When BaZn3In (space group I4mm) is calculated with PET-MAD-S 1.6 (machine-learned potential), the elastic stiffness coefficient c44 is 14.92 GPa, the VRH Poisson's ratio is 0.336, the longitudinal acoustic velocity (polycrystalline average) is 3.149 km/s, the transverse wave speed c_T in a polycrystalline solid is 1.564 km/s and the Debye temperature derived from elastic moduli is 181.9 K.

When IrAl6Si2 (space group P-62m) is calculated with MACE-MPA-0 (machine-learned potential), the elastic stiffness coefficient c44 is 24.22 GPa, the VRH Poisson's ratio is 0.388, the longitudinal acoustic velocity (polycrystalline average) is 5.380 km/s, the transverse wave speed c_T in a polycrystalline solid is 2.304 km/s and the Debye temperature derived from elastic moduli is 306.9 K.

We ran MACE-MPA-0 (machine-learned potential) on CdZn6S7 (space group R3m) and found that its elastic stiffness coefficient c44 is 23.23 GPa, its VRH Poisson's ratio is 0.318, its longitudinal acoustic velocity (polycrystalline average) is 5.027 km/s, its transverse wave speed c_T in a polycrystalline solid is 2.597 km/s and its Debye temperature derived from elastic moduli is 313.8 K.

When SrBiSbSnO6 (space group R3) is calculated with MACE-MPA-0 (machine-learned potential) (remark: doubtful: the cell is unstable against strain in DFT), the elastic stiffness coefficient c44 is 2.99 GPa, the VRH Poisson's ratio is 0.363, the longitudinal acoustic velocity (polycrystalline average) is 2.582 km/s, the transverse wave speed c_T in a polycrystalline solid is 1.199 km/s and the Debye temperature derived from elastic moduli is 155.6 K.